Computed values

IrLaP in I41md, tetragonal, -2.25% biaxial strain in the (110) plane by PET-OMAD-S (machine-learned potential) -> wavenumber of the lowest-lying optical phonon at the Brillouin zone centre (negative if imaginary) 39.72 cm-1
GeSi in P3m1, trigonal by DFT-PBEsol -> wavenumber of the lowest-lying optical phonon at the Brillouin zone centre (negative if imaginary) 68.08 cm-1
GaAl3P2Sb2 in P-4m2 by r2SCAN+D3(BJ) -> wavenumber of the lowest-lying optical phonon at the Brillouin zone centre (negative if imaginary) 40.02 cm-1
zirconium orthosilicate in Cmmm, orthorhombic by DFT-PBE -> wavenumber of the lowest-lying optical phonon at the Brillouin zone centre (negative if imaginary) 144.3 cm-1
Mg2ZnO3 in P-3m1 by DFT-PBEsol -> wavenumber of the lowest-lying optical phonon at the Brillouin zone centre (negative if imaginary) 142.7 cm-1, relative permittivity εr (electronic contribution, averaged over directions) 3.720, long-wavelength index of refraction (isotropic average) 1.929, birefringence n∥ − n⊥ relative to the optic axis -0.021
Hf3N8Si3 in R3, rhombohedral by DFT-PBEsol -> wavenumber of the lowest-lying optical phonon at the Brillouin zone centre (negative if imaginary) 83.18 cm-1, relative permittivity εr (electronic contribution, averaged over directions) 6.666, long-wavelength index of refraction (isotropic average) 2.582, birefringence n∥ − n⊥ relative to the optic axis -0.066
AlGa2SbAs2 in P3m1 by PET-MAD-S 1.6 (machine-learned potential) -> wavenumber of the lowest-lying optical phonon at the Brillouin zone centre (negative if imaginary) 51.41 cm-1
Ba3CaCl8 in Pm-3m, cubic by DFT-PBE -> wavenumber of the lowest-lying optical phonon at the Brillouin zone centre (negative if imaginary) -43.17 cm-1, relative permittivity εr (electronic contribution, averaged over directions) 2.938, long-wavelength index of refraction (isotropic average) 1.714, birefringence n∥ − n⊥ relative to the optic axis 0.000
LaNiIn2 in Cmmm by PET-OMat-S (machine-learned potential) -> wavenumber of the lowest-lying optical phonon at the Brillouin zone centre (negative if imaginary) 34.59 cm-1
CaZrO3 in P4mm by SevenNet-0 (machine-learned potential) -> wavenumber of the lowest-lying optical phonon at the Brillouin zone centre (negative if imaginary) 77.29 cm-1
SiWO4 in Cmmm by RPBE -> wavenumber of the lowest-lying optical phonon at the Brillouin zone centre (negative if imaginary) 153.4 cm-1
MoNbO8TiW in Pm, monoclinic by PET-OMat-S (machine-learned potential) (remark: doubtful: it relaxed to a cell whose proportions differ from the given one's by over 8%) -> wavenumber of the lowest-lying optical phonon at the Brillouin zone centre (negative if imaginary) -244.4 cm-1